DFT results

1. SrF2(111), reaction Sr* + 2 F* + 2 Hdmae(g) → Sr vacancy + Sr(dmae)2(g) + 2 HF(g) (dmae = 2-dimethylaminoethoxide) at a top Sr atom (originally bonded to 7 F), 1.29 nm² cell: ωB97M-V//r2SCAN+rVV10 (remark: r2SCAN+rVV10 missed its lab check on which materials etch) overall reaction energy per atom removed 7.49 eV
2. ZnF₂(101) facet, reaction Zn* + 2 F* + SiCl4(g) → Zn vacancy + ZnFCl(g) + SiFCl3(g) at a top Zn atom (originally bonded to 5 F), 1.32 nm² slab cell: HSE06-D3(BJ)//r2SCAN+rVV10 (remark: r2SCAN+rVV10 missed its lab check on which materials etch) overall reaction energy per atom removed 2.32 eV
3. bulk Sc2O3 (Ia-3), etch reaction 1/2 Sc2O3(s) + 3 CH3COOH(g) → Sc(CH3COO)3(g) + 1.5 H2O(g): HSE06-D3(BJ)//r2SCAN+rVV10 (remark: only r2SCAN+rVV10 has a lab check's verdict) overall reaction energy per atom removed 0.81 eV
4. fluorinated rutile SnO₂(110) surface with F coverage of 9.3 nm⁻², reaction Sn* + 4 F* + Hdmae(g) → Sn vacancy + SnF3(dmae)(g) + HF(g) (dmae = 2-dimethylaminoethoxide) at a top Sn atom (originally bonded to 5 O and 1 F), 1.29 nm² slab cell: rev-vdW-DF2//r2SCAN+rVV10 (remark: r2SCAN+rVV10 missed its lab check on which materials etch; sensitive to the slab's thickness) overall reaction energy per atom removed 3.91 eV
5. α-AlF₃(011̄2) at its sixfold-coordinated site, reaction Al* + 3 F* + CH3CN(g) → Al vacancy + AlF3(CH3CN)(g) at a top Al atom (originally bonded to 6 F), 1.92 nm² slab cell: rev-vdW-DF2//r2SCAN+rVV10 (remark: not checked against measurements) overall reaction energy per atom removed 3.47 eV
6. SnF₄(001) facet, reaction Sn* + 4 F* + 4 HI(g) → Sn vacancy + SnI4(g) + 4 HF(g) at a top Sn atom (originally bonded to 6 F), 1.65 nm² slab cell: rev-vdW-DF2//r2SCAN+rVV10 (remark: r2SCAN+rVV10 missed its lab check on which materials etch) overall reaction energy per atom removed 0.72 eV
7. fluorinated monoclinic ZrO2(-111), with 18.0 F per nm², reaction Zr* + 4 F* + 2 Sn(acac)2(g) → Zr vacancy + ZrF2(acac)2(g) + 2 SnF(acac)(g) at a top Zr atom (originally bonded to 6 F; already out on the surface, 6.4 Å from its lattice site), in a rebuilt form of the surface, 1.33 nm² cell: RPBE//r2SCAN+rVV10 (remark: r2SCAN+rVV10 missed its lab check on which materials etch; the last uptake includes an O atom's return to its site; the surface has many rebuilt forms, and lower ones may exist; the surface is metastable, as it has a lower form) overall reaction energy per atom removed 0.07 eV
8. amorphous GaF₃, reaction Ga* + 3 F* + 3 H(Me2amd)(g) → Ga vacancy + Ga(Me2amd)3(g) + 3 HF(g) (Me2amd = N,N'-dimethylacetamidinate) at a top Ga atom (originally bonded to 5 F), 1.39 nm² slab cell: HSE06-D3(BJ)//r2SCAN+rVV10 (remark: r2SCAN+rVV10 missed its lab check on which materials etch; one site of one small amorphous model) overall reaction energy per atom removed 2.74 eV
9. amorphous ZrF₄, reaction Zr* + 4 F* + 2 NH3(g) → Zr vacancy + ZrF4(NH3)2(g) at a top Zr atom (originally bonded to 6 F), 1.39 nm² slab cell: RPBE//r2SCAN+rVV10 (remark: not checked against measurements; one site of one small amorphous model) overall reaction energy per atom removed 0.19 eV
10. bulk crystalline MgO (Fm-3m), etch reaction MgO(s) + 2 Hdmae(g) → Mg(dmae)2(g) + H2O(g) (dmae = 2-dimethylaminoethoxide): r2SCAN+rVV10 overall reaction energy per atom removed 1.76 eV
11. chlorinated m-HfO₂(1̄11) with 9.2 Cl/nm², reaction Hf* + 4 Cl* + 2 iPrOH(g) → Hf vacancy + HfCl2(OiPr)2(g) + 2 HCl(g) at a top Hf atom (originally bonded to 4 O and 3 Cl), 1.31 nm² slab cell: HSE06-D3(BJ)//r2SCAN+rVV10 (remark: r2SCAN+rVV10 missed its lab check on which materials etch; includes the strain of a crowded layer; may include a rearrangement of the surface) overall reaction energy per atom removed 2.07 eV
12. fluorinated alpha-Al₂O₃(0001), 10.2 F/nm², reaction Al* + 3 F* + H2O(g) → Al vacancy + AlF2(OH)(g) + HF(g) at a top Al atom (originally bonded to 3 F and 3 O), reconstructed surface, 1.37 nm² cell: r2SCAN+rVV10 (remark: this method missed its lab check on which materials etch; the surface has many rebuilt forms, and lower ones may exist) overall reaction energy per atom removed 5.25 eV